DFT results

Ca2MoSeO8 (I-4), 1 + 1 superlattice by PET-OMat-S+D3(BJ) (machine-learned potential) => mean atomic volume 13 A^3/atom
RuSi2 (P4/mmm) by r2SCAN meta-GGA => mean atomic volume 14 A^3/atom
ZrHf2Se (Cmcm) by HSE06 hybrid DFT => mean atomic volume 20 A^3/atom
Sc2Ir4SnGe (P4/mmm), 1 + 1 superlattice by DFT (PBEsol) => mean atomic volume 16 A^3/atom
Pb2CdSnSe2S2 (Pm), 1 + 1 superlattice by DFT (PBEsol) => mean atomic volume 25 A^3/atom
Ag2ScAlO4 (P2/m), 3 + 3 superlattice by HISS => mean atomic volume 12 A^3/atom
NbMo2Al (P4/mmm) by HSE06 hybrid DFT => mean atomic volume 16 A^3/atom
InCrFBr2 (P4/mmm) by r2SCAN meta-GGA => mean atomic volume 24 A^3/atom
CsZnAs (P63/mmc) by DFT (PBEsol) => mean atomic volume 30 A^3/atom
Zr6CdIn (F4132), 2 + 2 superlattice by r2SCAN meta-GGA => mean atomic volume 22 A^3/atom
Pd4AgAuSn2 (P4/nmm), 2 + 2 superlattice by r2SCAN meta-GGA => mean atomic volume 17 A^3/atom
ordered MgSe0.5S0.5 (Pca21), 2 + 2 superlattice by PET-OMat-S (machine-learned potential) => mean atomic volume 25 A^3/atom